Simulation summary

crystal	space group	system	theory	remark	result
single gas-phase pair of neutral Lu and Hg atoms	-	classical trajectories on the repulsive branch of the lowest potential curve found, at the stated c.m. energy	scalar-relativistic ωB97M-V	not checked against measurements	momentum-transfer cross section at 100 eV 5.62 Å²; momentum-transfer cross section at 300 eV 3.67 Å²; momentum-transfer cross section at 1000 eV 2.19 Å²; momentum-transfer cross section at 3000 eV 1.29 Å²
tungsten	Pm-3n	vacancy-trapped phosphorus, energetically preferred site on the W sublattice	r2SCAN	not checked against measurements	log10 of the vacancy-to-host-atom ratio at which half of the phosphorus is trapped at 100 °C -91.8; log10 of the vacancy-to-host-atom ratio at which half of the phosphorus is trapped at 400 °C -51.3; log10 of the vacancy-to-host-atom ratio at which half of the phosphorus is trapped at 800 °C -32.5
surface reaction of adsorbed NH3 with adsorbed O, giving adsorbed NH2 and OH, on the Al-terminated (110) face of D0₂₃-type ZrAl3	-	-	r²SCAN+rVV10//rev-vdW-DF2	the same calculation in rev-vdW-DF2 missed its lab check; the barrier may be too low, as DFT didn't follow the whole path	reaction barrier referenced to the separately adsorbed reactants 0.87 eV
gaseous pyrrole	-	-	binary-encounter-Bethe (BEB) theory on G0W0 levels//ωB97X-D3(BJ)	not checked against measurements	rate coefficient for ionization by electron impact (Maxwell–Boltzmann distribution, k_BT_e = 2 eV) 5.8e-16 m³/s; rate coefficient for ionization by electron impact (Maxwell–Boltzmann distribution, k_BT_e = 3 eV) 3.6e-15 m³/s; rate coefficient for ionization by electron impact (Maxwell–Boltzmann distribution, k_BT_e = 5 eV) 1.9e-14 m³/s; rate coefficient for ionization by electron impact (Maxwell–Boltzmann distribution, k_BT_e = 10 eV) 8.9e-14 m³/s
Hf on Si's site near the interface of orthorhombic Hf0.5Zr0.5O2(100) on amorphous SiO2	-	2.1 Å into the amorphous SiO2 from interface 2, at a site bonded to 4 O	TASK	one site in one model; a metastable level in HSE06; includes a wider rearrangement of the stack; not converged with the cell's size; the same calculation in HSE06 missed its lab check	(+1/0) charge transition level above the VBM of orthorhombic Hf0.5Zr0.5O2 0.86 eV
TaI5 on Si-terminated TaSi2(10-12) with 6.5 I atoms per nm² preadsorbed	-	1.53 nm² of surface per periodic cell	RPBE//rev-vdW-DF2	the same calculation in rev-vdW-DF2 missed its lab check on clean surfaces; the surface itself rearranges; an adsorbed state may be short-lived; it may split as it lands; the search may have missed a lower arrangement of the layer	ΔE_ads (negative for stable adsorption) 0.45 eV
amorphous In-Ga-Zn oxide (In:Ga:Zn = 1:3:2)	-	O atom (bonded to 2 Ga and 1 Zn; 2.87 Å from the defect) at an O vacancy (charge 0; the missing O was bonded to 2 Ga and 1 Zn; nearest metals Ga at 1.7 Å, Ga at 1.7 Å, Zn at 2.8 Å, Ga at 3.2 Å and Ga at 3.3 Å)	r2SCAN	not checked against measurements; a learned potential made the glass; with the core hole its sign may differ	O 1s BE shift (initial state only) vs. mean O BE of the defect-free film 0.46 eV; initial-state chemical shift of the O 1s XPS binding energy from the same atom's defect-free value 0.01 eV
F/Rh(111) with 4.0 F atoms nm⁻² adsorbed on the originally clean surface	-	reaction F(g) → F(surface), simulation cell with a 0.75 nm² cross-section parallel to the surface	rev-vdW-DF2//r²SCAN+rVV10	r2SCAN+rVV10 missed its lab check; r2SCAN+rVV10's magnetism here may be an artefact	mean energy change of the reaction on going from zero to this coverage -3.76 eV
gas-phase dissociation Ru(CO)2(tBu-dad)⁺ → Ru(CO)(tBu-dad)⁺ (rearranged) + CO	-	tBu-dad: 1,4-di-tert-butyl-1,4-diazabutadiene	ωB97M-V//ωB97X-D3(BJ)	not checked against measurements; far from the other functionals	dissociation energy at 0 K 1.96 eV
Si(100)-(2×1) with coadsorbed NH2 and H (one pair per dimer, all NH2 along one edge of the dimer row)	-	band of the symmetric Si-C stretch of CH3 bonded to Si (one mode per cell) at the reacting site after the step N-H* + SiMe3(NMe2) → N-SiMe3* + HNMe2, cell covering 1.2 square nanometres	r²SCAN+rVV10	the product may have lower forms	average bond length for the stretching mode 1.872 angstrom; longitudinal Cartesian force constant between the bonded atoms 14.5 eV/Å²; participation of the named motion in the band 62 %
ZnTe	F-43m	Sn on Zn's site, net spin 0 μB at charge +2 and 1 μB at charge +1	DD-r²SCAN	such values missed their lab check	vertical emission energy for radiative capture of an electron by the defect in charge state +2 1.37 eV; E_opt (vertical), electron photoionization to the conduction band from charge +1 2.04 eV; vertical luminescence energy for valence-band hole capture, initial defect charge +1 0.45 eV; vertical photoionization energy for hole emission from charge state +2 1.12 eV
free-standing (001) slab of monoclinic (P21/c) Hf0.5Zr0.5O2 with 6 cation layers	-	Hf and Zr in alternate planes, 2×1 cell, bare, doped with 2 Sc for Hf and 1 O vacancy per 53 Å² cell, dopants in the outermost cation layer at the face with the lower vacuum level before doping	r²SCAN+rVV10	not checked against measurements	Sc solution energy with bixbyite Sc2O3 as source and monoclinic HfO2 as sink -0.174 eV per Sc; Δ(ΔE_vac) on doping (higher minus lower vacuum-level face of the undoped film) 0.23 eV
interstitial B atom beneath the ZrSi2(021) surface with Si termination	-	axes c < a < b, 1.6 B atoms/nm², most stable site 2.58–5.16 Å below the surface	rev-vdW-DF2	metastable, as a structure with a displaced host atom lies lower	ν_min(B) (lowest of 3 modes, fixed host) 260 cm^-1; B vibrational frequency (second highest of three modes, frozen lattice) 341 cm^-1; frequency ν of the stiffest of the three localized B modes with the host held fixed 459 cm^-1
amorphous In-Ga-Zn oxide (In:Ga:Zn = 5:1:3)	-	O atom (bonded to 4 In; to 3 In without the defect; 3.59 Å from the defect) at an O vacancy holding one H (charge -1; as H on metal; the missing O was bonded to 3 In and 1 Zn; nearest metals In at 2.0 Å, In at 2.0 Å, Zn at 2.3 Å, In at 2.5 Å and In at 3.7 Å)	r2SCAN	not checked against measurements; a learned potential made the glass; it may ionize in a larger cell; metals trap two of the electrons, and in HSE06 such forms are almost never as stable as charge +1; without the cell's charged background, about 0.2 eV higher per unit of positive charge; with the core hole its sign may differ	O 1s BE shift (initial state only) vs. mean O BE of the defect-free film -0.51 eV; initial-state chemical shift of the O 1s XPS binding energy from the same atom's defect-free value 0.34 eV
adsorbate-free monoclinic HfO2(-111)	-	band of the skeletal bend at N bonded to two C, Hf and Si (mixed with the skeletal bend at Si bonded to two C, N and O; one mode per cell) at the reacting site after the step SiMe2(NMe2)2 → SiMe2(NMe2)* + NMe2*, cell covering 1.3 square nanometres	r²SCAN+rVV10	such values missed their lab check in r2SCAN+rVV10; the product may have lower forms	vibrational frequency in the harmonic approximation 418 cm^-1; ν̃_harm with H replaced by ²H 369 cm^-1
a-HfO2 on a-InGaZnO4	-	O atom (bonded to 1 H at 1.00 Å and 3 Hf at 2.15 to 2.29 Å; bonded to the added H; 3.5 Å into the amorphous HfO2 from the interface) at an O vacancy with added H (charge +3; 2.7 Å into the amorphous HfO2 from the interface) in a stack	HSE06	one small model of the interface; includes a wider rearrangement of the stack; atoms move off their sites; the passivant doesn't stay bonded at the defect	IAO-derived net atomic charge q(O) in the ground state -0.74 e